First-principles data

Within r2SCAN+rVV10, a surface O atom (bonded to 2 Hf, and to Hf of the adsorbate; level with the adsorbate-free surface's top heavy atom) beside the adsorbed product of the step Hf(NMe2)4 → Hf(NMe2)3* + NMe2* on bare m-HfO2(-111) surface (0.76 nm⁻² coverage) (remark: the product may have lower forms) is found to have a minimum O–Hf bond length of 2.06 Å, a longest O–Hf bond of 2.20 Å and a length of the O-Hf bond to the adsorbed species of 1.97 Å.